Calculated properties

tantalum(III) nitride (TaN) (P6̄m2, #187), Zn in an interstitial position; RPBE on r²SCAN geometries (remark: not checked against measurements); solution energy (against bulk Zn) 9.53 eV
trinickel silicide (Ni₃Si) (Pm3̄m, #221), Ru substitutional on Ni, element-rich limits at μ_i = μ_i(pure element) or where a vacancy formation energy reaches zero, other compounds neglected; r2SCAN meta-GGA (remark: not checked against measurements); solution energy (Ni-rich, Ru from bulk Ru) 0.83 eV; solution energy (Si-rich, Ru from bulk Ru) 0.25 eV